Calculated properties

| crystal | symmetry | method | result |
|---|---|---|---|
| CuIr2O6 | P42/mnm | DFT-r2SCAN | absolute local spin moment on Cu including SOC 0.79 Bohr magnetons |
| Rb2PaUSe4 | P2/m, No. 10 | r2SCAN+rVV10 | absolute local spin moment on Pa including SOC 1.20 Bohr magnetons; absolute local spin moment on U including SOC 2.52 Bohr magnetons |
| Na2CuPt2O6 | C2/m | r2SCAN+U | absolute local spin moment on Cu including SOC 0.70 Bohr magnetons |
| MnRhTaO6 | P42nm, No. 102 | r2SCAN+U | absolute local spin moment on Mn including SOC 2.63 Bohr magnetons |
| RbLiNpBr6 | P-31c, No. 163 | r2SCAN+U | absolute local spin moment on Np including SOC 2.84 Bohr magnetons; spin contribution to the total magnetic moment with SOC 2.88 μB per formula unit |
| TaFe4Au | F-43m | DFT-r2SCAN | absolute local spin moment on Ta including SOC 0.80 Bohr magnetons; absolute local spin moment on Fe including SOC 2.60 Bohr magnetons; spin contribution to the total magnetic moment with SOC 8.91 μB per formula unit |
| ScNpMoO6 | P42nm, No. 102 | DFT-r2SCAN | absolute local spin moment on Np including SOC 2.42 Bohr magnetons; absolute local spin moment on Mo including SOC 0.55 Bohr magnetons; spin contribution to the total magnetic moment with SOC 3.87 μB per formula unit |
| RaLaCuO2(BO3) | P4bm, No. 100 | r2SCAN+U | absolute local spin moment on Cu including SOC 0.59 Bohr magnetons |
| CsTlPuO4 | Imma, No. 74 | r2SCAN+U | absolute local spin moment on Pu including SOC 1.78 Bohr magnetons |
| Fe3SnGe2 | P6/mmm | DFT-r2SCAN | absolute local spin moment on Fe including SOC 2.42 Bohr magnetons |
| Zr3MnIr2 | P4/mmm | DFT-r2SCAN | absolute local spin moment on Mn including SOC 3.56 Bohr magnetons |
| PbPuV2O8 | C2/m, No. 12 | r2SCAN+U | absolute local spin moment on Pu including SOC 3.35 Bohr magnetons; spin contribution to the total magnetic moment with SOC 3.84 μB per formula unit |
| K3TlPa2Se6 | C2/m, No. 12 | r2SCAN+rVV10 | absolute local spin moment on Pa including SOC 0.86 Bohr magnetons |
| Mn2Pd3Au3 | Immm | DFT-r2SCAN | absolute local spin moment on Mn including SOC 4.13 Bohr magnetons; spin contribution to the total magnetic moment with SOC 8.66 μB per formula unit |
| CaVSb3 | Pbcm | r2SCAN+rVV10 | absolute local spin moment on V including SOC 2.11 Bohr magnetons |
| Ag2OsCl4F2 | C2/m, No. 12 | r2SCAN+rVV10 | absolute local spin moment on Os including SOC 0.89 Bohr magnetons |
| Sc2MnPtC | P4/mmm, No. 123 | DFT-r2SCAN | absolute local spin moment on Mn including SOC 2.87 Bohr magnetons |
| SrPuI4 | C2/m, No. 12 | r2SCAN+rVV10 | absolute local spin moment on Pu including SOC 5.42 Bohr magnetons; spin contribution to the total magnetic moment with SOC 5.86 μB per formula unit |
| SrAcCuO4 | Cmcm | DFT-r2SCAN | absolute local spin moment on Cu including SOC 0.75 Bohr magnetons |
| TlCuUS4 | P21/m, No. 11 | DFT-r2SCAN | absolute local spin moment on U including SOC 1.28 Bohr magnetons; spin contribution to the total magnetic moment with SOC 1.16 μB per formula unit |
| Rb2Pu2ZrTe6 | C2/m, No. 12 | r2SCAN+rVV10 | absolute local spin moment on Pu including SOC 4.77 Bohr magnetons |
| Mn2Ni9Te | P4/mmm, No. 123 | DFT-r2SCAN | absolute local spin moment on Mn including SOC 3.58 Bohr magnetons; spin contribution to the total magnetic moment with SOC 12.51 μB per formula unit |
| Y2Pa2Se7 | Imm2, No. 44 | DFT-r2SCAN | absolute local spin moment on Pa including SOC 0.78 Bohr magnetons |
| CeHfF7 | P21, No. 4 | r2SCAN+U | absolute local spin moment on Ce including SOC 0.93 Bohr magnetons; spin contribution to the total magnetic moment with SOC 0.99 μB per formula unit |
| SrBeNpN3 | P21/m, No. 11 | DFT-r2SCAN | absolute local spin moment on Np including SOC 1.63 Bohr magnetons |
| RaFeOsO6 | P312, No. 149 | r2SCAN+U | absolute local spin moment on Fe including SOC 3.93 Bohr magnetons; absolute local spin moment on Os including SOC 0.38 Bohr magnetons |
| La4Ce3AcN8 | R-3m, No. 166 | DFT-r2SCAN | absolute local spin moment on Ce including SOC 0.52 Bohr magnetons |
| Rb2Ce2PuS6 | C2/m | r2SCAN+rVV10 | absolute local spin moment on Ce including SOC 0.66 Bohr magnetons; absolute local spin moment on Pu including SOC 4.36 Bohr magnetons; spin contribution to the total magnetic moment with SOC 5.82 μB per formula unit |
| Hf4CoAuP2 | Pm, No. 6 | DFT-r2SCAN | absolute local spin moment on Co including SOC 0.30 Bohr magnetons |
| Na2TcI8 | C2/m, No. 12 | r2SCAN+rVV10 | absolute local spin moment on Tc including SOC 2.34 Bohr magnetons |
| Ni5PtAl2 | Pbam, No. 55 | DFT-r2SCAN | absolute local spin moment on Ni including SOC 0.43 Bohr magnetons; spin contribution to the total magnetic moment with SOC 1.91 μB per formula unit |
| Yb3YS6 | P21/m, No. 11 | DFT-r2SCAN | absolute local spin moment on Yb including SOC 0.64 Bohr magnetons |